First-principles data

| compound | functional | C11 [GPa] | C12 [GPa] | C13 [GPa] | C33 [GPa] | C44 [GPa] | C14 [GPa] |
|---|---|---|---|---|---|---|---|
| phenakite-type LiGaSiO4 | r²SCAN | 154 | 79.1 | 52.7 | 209 | 38.6 | 0.7 |